Simulation summary

- Sn1 Ti2 in Cmcm, orthorhombic: DFT (r2SCAN) shear modulus 49.7 GPa, Young modulus 129 GPa, Poisson ratio (ν) 0.29, crystal density 6.38 g/cc, hydrostatic bulk modulus 102 GPa, universal anisotropy index A^U 2.0
- S8 Sr3 V2 in R-3m, rhombohedral: DFT (r2SCAN) m*_DOS (electrons) 5.4 m_0, Nc at 300 K 3.2e+20 cm^-3, E_CB2 − E_CB1 0.17 eV, hole mass 0.67 m_0, effective hole mass for density of states calculations 1.5 m_0, effective density of states in the valence band at 300 K 4.6e+19 cm^-3
- C8H9NO6 in Pc, monoclinic: r2SCAN+rVV10 m*_DOS (electrons) 3.4 m_0, Nc at 300 K 1.5e+20 cm^-3, E_CB2 − E_CB1 0.00 eV, hole mass 3.9 m_0, effective hole mass for density of states calculations 5.5 m_0, effective density of states in the valence band at 300 K 3.2e+20 cm^-3
- F2 Fe1 Na1 O6 P2 in P21/c, monoclinic: r2SCAN+U 44 component of the elastic stiffness tensor in Voigt notation 20.4 GPa, 55 component of the elastic stiffness tensor in Voigt notation 22.5 GPa, 66 component of the elastic stiffness tensor in Voigt notation 23.1 GPa, 15 component of the elastic stiffness tensor in Voigt notation 3.0 GPa, 25 component of the elastic stiffness tensor in Voigt notation 7.8 GPa, 35 component of the elastic stiffness tensor in Voigt notation -4.4 GPa
- C8H16FeN4Na2O4S2 in P21/c, monoclinic: r2SCAN+rVV10 ΔEf -0.4 eV per atom
- Ga1 Se2 Te1 in P1, triclinic: hybrid DFT (HSE06) computed band-gap energy 1.4 eV
- Ba6 Bi1 I3 Se2 in C2/m, monoclinic: r2SCAN+rVV10 computed band gap in the presence of spin-orbit coupling 0.00 eV
- Gd5 O12 V2 in C2, monoclinic: r2SCAN+U shifted to the HSE06 gap direct absorption onset at α = 1 μm⁻¹ 2.93 eV, computed absorption onset energy minus bandgap 0.19 eV, direct absorption onset at α = 10 μm⁻¹ 3.01 eV, coefficient of direct absorption for 589 nm light 0.00 per μm, maximum theoretical PV efficiency for a 0.5-micrometer-thick absorber (direct absorption only) 2.9 %